DFT results

Within r²SCAN, ZrZnNi4 (space group F-43m, no. 216) (at 2.5 GPa) is found to have a wavenumber of the lowest-lying optical phonon at the Brillouin zone centre (negative if imaginary) of 98.46 1/cm.
Mg2La3ScZr2O2 (space group Fmmm) was studied in r²SCAN, where its calculated density equals 5.397 g cm⁻³, its average nearest-neighbor distance equals 2.551 Å, its a-axis lattice constant equals 8.841 Å, its unit cell dimension b equals 9.784 Å, its unit-cell edge length c equals 10.31 Å and its average distance between Sc and its 2 nearest neighbours equals 2.199 Å.
Lu2Zr2S7 (space group Fd-3m, no. 227) was studied in TASK, where its calculated VBM–CBM gap equals 1.44 eV.
Within PET-OMat-S (machine-learned potential), Rb2SnH6 (space group Fm-3m) is found to have a GH of 6.08 GPa, an E_Hill of 15.50 GPa, a C11 of 18.72 GPa, a C12 of 7.89 GPa, a C44 of 6.57 GPa and a polycrystalline Poisson's ratio ν (Hill average) of 0.275.
Ag3BiSe4 (space group P-43m) was studied in HSE06 (remark: doubtful: it includes the strain energy of another functional's geometry), where its formation energy per atom equals -0.11 eV atom⁻¹.
Within r²SCAN, Mg2ZrO4 (space group Imma, no. 74) is found to have a V/N of 11.8 Å³/atom.
Hf3ZrGe4 (space group Cm, no. 8) was studied in LAK, where its DOS within ~0.4 eV of EF equals 0.332 states/eV per atom.
Within SevenNet-l3i5 (machine-learned potential), Ca2AlTaO6 (space group Fm-3m) (remark: without LO-TO splitting) is found to have a top zone-centre optical mode of 886 1/cm.
Within PET-MAD-S 1.6 (machine-learned potential), RbScTe2 (space group R-3m, no. 166) (remark: without LO-TO splitting) is found to have a top zone-centre optical mode of 244 1/cm.
RbScGeCl6 (space group P312, no. 149) (-0.75% biaxial strain in the (10-10) plane) was studied in HSE06, where its calculated Eg^dir equals 4.449 eV, its E_strain equals 0.165 meV/atom and its average in-plane normal stress (+ tensile, − compressive) equals -0.111 GPa.
MoGeO2 (space group R-3m, no. 166) (-1% uniaxial strain along [11-20]) was studied in HSE06, where its wavenumber of the lowest-lying optical phonon at the Brillouin zone centre (negative if imaginary) equals 81.96 1/cm.
Al5As4Sb (space group I-4m2, no. 119) was studied in HSE06, where its calculated Eg^dir equals 1.841 eV.
Within HSE06, Na2RhO2F (space group P-3m1, no. 164) is found to have a calculated VBM–CBM gap of 3.46 eV.
zirconium trisulfide (space group P2_1/m, no. 11) (+1.5% uniaxial strain along [100]) was studied in rev-vdW-DF2, where its wavenumber of the lowest-lying optical phonon at the Brillouin zone centre (negative if imaginary) equals 77.91 1/cm.
Mg2ZrAu4Ge (space group P4/mmm, no. 123) (on the lattice of Mg2ZrRh4Ge) was studied in HSE06, where its calculated VBM–CBM gap equals 0.00 eV.
PbCd3SeTe3 (space group Pmm2) was studied in LDA (remark: doubtful), where its directional harmonic mean hole mass ⟨1/mh*⟩⁻¹ equals 0.799 m_0.